When a Ga atom (bonded to 3 O; to 4 O without the defect; 1.74 Å from the defect) at an O vacancy (charge 0; the missing O was bonded to 2 In and 1 Ga; nearest metals In at 1.7 Å, Ga at 1.7 Å, In at 1.8 Å, Zn at 3.4 Å and In at 3.8 Å) in amorphous InGaZnO4 of low density (4.75 g/cm³) is calculated with DFT-r2SCAN (remark: such values missed their lab check; a learned potential made the glass), the quadrupole coupling C_Q of ⁷¹Ga is 21.4 MHz and the field-gradient asymmetry η is 0.12.